Computed values

r²SCAN + SOC predicts that BaZnAsF in P4/nmm has a r²SCAN energy gap with spin-orbit interaction of 0.50 eV.

DFT-r2SCAN predicts that BaZnAsO in P-3m1 has an imaginary part of the interband dielectric function at 0.5 eV of 0.26, an imaginary part of the interband dielectric function at 0.75 eV of 0.18, an imaginary part of the interband dielectric function at 1 eV of 0.21, an imaginary part of the interband dielectric function at 1.25 eV of 0.19, an imaginary part of the interband dielectric function at 1.5 eV of 1.0 and an imaginary part of the interband dielectric function at 2 eV of 3.0.

r²SCAN+rVV10 predicts that C12H6Cl4 in C2/c has an effective mass of electrons of 1.90 m0.

r²SCAN+rVV10 predicts that C9H10EuNO12 in P-1 has an absolute difference between majority- and minority-spin VBM energies of 0.08 eV and an opposite-spin CBM relative to the overall CBM of 2.88 eV.